Computed values

| formula | space group | case | theory | remark | result | lab value |
|---|---|---|---|---|---|---|
| orthorhombic V2CaO5 | Pmmn, orthorhombic | W replacing vanadium, 1/8 substitution | r2SCAN+rVV10 | - | calculated gap between the highest occupied and lowest unoccupied levels 0.000 eV | - |
| tetragonal GaIn2AsSb2 | P-4m2, tetragonal | neutral antisite Ga on the In sublattice (site 1 of 2), 24-atom host supercell | HSE06 hybrid DFT | - | calculated gap between the highest occupied and lowest unoccupied levels 0.115 eV | - |
| In3GaAs4 | Amm2 | Ge substituting for Ga, 1 in 4 | vdW-DF3-opt2 | - | calculated gap between the highest occupied and lowest unoccupied levels 0.000 eV | - |
| ZrTaN3 | Pnma | Hf substituting for Ta, 1 in 8 | r2SCAN meta-GGA | - | calculated gap between the highest occupied and lowest unoccupied levels 0.000 eV | - |
| tetragonal GeSi4 | I4_1/a, tetragonal | neutral Ge vacancy, 40-atom host supercell | DFT (PBEsol) | - | calculated gap between the highest occupied and lowest unoccupied levels 0.000 eV; calculated largest spacing between adjacent energy levels near the Fermi level 0.256 eV | Si0.8Ge0.2 (alloy, amorphous): optical gap 1.62 eV (film, hydrogenated (a-Si1-xGex:H), glow discharge) |
| cubic RhZrAs | F-43m, cubic | neutral Rh self-interstitial, 24-atom host supercell | HSE06 hybrid DFT | - | calculated gap between the highest occupied and lowest unoccupied levels 0.470 eV; M_tot per cell 1 μB; maximum local spin moment 0.595 μB | - |
| cubic Si | Ia-3, cubic | C substitutional, 1/64 substitution | DFT (PBEsol) | - | calculated gap between the highest occupied and lowest unoccupied levels 0.000 eV | - |
| monoclinic In3PAsSb | Pm, monoclinic | Cd replacing In (site 1 of 6), 16.7% Cd substitution | WC | - | calculated gap between the highest occupied and lowest unoccupied levels 0.000 eV | - |
| plattnerite (PbO2) | - | Cl replacing O, 1/16 substitution | SCAN+rVV10 | - | calculated gap between the highest occupied and lowest unoccupied levels 0.000 eV | - |
| ε-InSe | - | Nb replacing Se (site 2 of 2), 1/16 substitution | GAM | doubtful: the moment doesn't fit the electron count, so bands are partly filled on this k-mesh | calculated gap between the highest occupied and lowest unoccupied levels 0.000 eV | - |
| tetragonal AlGaIn2Sb4 | P-4m2, tetragonal | - | WC | - | calculated gap between the highest occupied and lowest unoccupied levels 0.044 eV | - |
| triclinic Na2SVO4F3 | P-1, triclinic | neutral O vacancy (site 1 of 4), 44-atom host supercell | CAM-B3LYP | - | calculated gap between the highest occupied and lowest unoccupied levels 6.804 eV; M_tot per cell 8 μB; maximum local spin moment 1.639 μB | - |
| triclinic As14Au2Te19 | P1, triclinic | far configuration | rVV10 | - | calculated gap between the highest occupied and lowest unoccupied levels 0.000 eV | - |
| hexagonal Ga2TeSe | P-6m2, hexagonal | neutral Te vacancy, 32-atom host supercell | DFT-LDA | - | calculated gap between the highest occupied and lowest unoccupied levels 0.083 eV | - |
| trigonal Zn3Hg2MgTe6 | P3m1, trigonal | In replacing Hg (site 2 of 2), 1/8 substitution | DFT (PBEsol) | - | calculated gap between the highest occupied and lowest unoccupied levels 0.000 eV | - |
| zircon-type VLaO4 | - | Ca replacing La, 1/6 substitution | DD-r2SCANH | - | calculated gap between the highest occupied and lowest unoccupied levels 0.000 eV; M_tot per cell 1 μB; maximum local spin moment 0.162 μB | - |
| Sr4AuN2I | R-3m | Te substituting for I, 1 in 4 | r2SCAN+D4 | - | calculated gap between the highest occupied and lowest unoccupied levels 0.000 eV | - |
| HgGa4As4S | Cm | neutral As vacancy (site 4 of 4), 30-atom cell | DFT (PBEsol) | - | calculated gap between the highest occupied and lowest unoccupied levels 0.000 eV | - |
| GaAl7Sb8 | Cm | neutral Sb vacancy (site 4 of 8), 32-atom cell | DFT (PBEsol) | doubtful: it relaxed to a cell whose proportions differ from the given one's by over 8% | calculated gap between the highest occupied and lowest unoccupied levels 0.000 eV | - |
| monoclinic InBi3Se6 | P2_1/m, monoclinic | Cd replacing Bi (site 1 of 3), 16.7% Cd substitution | TASK | - | calculated gap between the highest occupied and lowest unoccupied levels 0.000 eV | - |
| Lu4PtCd | F-43m | neutral Pt vacancy, 24-atom cell | DFT (PBEsol) | - | calculated gap between the highest occupied and lowest unoccupied levels 0.000 eV | - |
| trigonal ZnCdMg2Se4 | P3m1, trigonal | neutral Cd vacancy, 32-atom host supercell | r2SCAN+rVV10 | - | calculated gap between the highest occupied and lowest unoccupied levels 0.000 eV | - |
| orthorhombic Bi8Zn3La4 | Fmm2, orthorhombic | neutral Bi vacancy (site 2 of 3), 30-atom host supercell | HSE06 hybrid DFT | - | calculated gap between the highest occupied and lowest unoccupied levels 0.000 eV | - |
| monoclinic Ga7P5Sb2 | Cm, monoclinic | Zn replacing Ga (site 3 of 7), 1/21 substitution | DFT-LDA | - | calculated gap between the highest occupied and lowest unoccupied levels 0.000 eV | - |
| 2H-MoSe2 | - | Li replacing Mo, 1/8 substitution | r2SCAN+rVV10 | doubtful: the moment doesn't fit the electron count, so bands are partly filled on this k-mesh | calculated gap between the highest occupied and lowest unoccupied levels 0.000 eV | - |
| triclinic Ga2In4As5Sb | P1, triclinic | - | vdW-DF3-opt1 | - | calculated gap between the highest occupied and lowest unoccupied levels 0.000 eV | - |
| monoclinic AlGa5InSb7 | Cm, monoclinic | far configuration | DFT (PBEsol) | - | calculated gap between the highest occupied and lowest unoccupied levels 0.043 eV | - |
| orthorhombic Al2Ru | Fddd, orthorhombic | Nb replacing Ru, 1/8 substitution | HSE06 hybrid DFT | doubtful: the moment doesn't fit the electron count, so bands are partly filled on this k-mesh | calculated gap between the highest occupied and lowest unoccupied levels 0.000 eV; M_tot per cell 2.75 μB; maximum local spin moment 1.084 μB | - |
| rhombohedral Ga5N2As2Sb | R3m, rhombohedral | - | r2SCAN0 | - | calculated gap between the highest occupied and lowest unoccupied levels 0.135 eV | - |
| CuZrBr6 | C2 | - | HSE06+D3(BJ) | - | calculated gap between the highest occupied and lowest unoccupied levels 1.892 eV; maximum local spin moment 0.548 μB | - |
| tetragonal Ga3InP2Sb2 | P-4m2, tetragonal | neutral antisite P on the Sb sublattice, 32-atom host supercell | DFT (PBEsol) | - | calculated gap between the highest occupied and lowest unoccupied levels 0.000 eV | - |
| trigonal Ga7InTe4S4 | P3m1, trigonal | I replacing Te (site 2 of 4), 1/12 substitution | GAM | - | calculated gap between the highest occupied and lowest unoccupied levels 0.000 eV | - |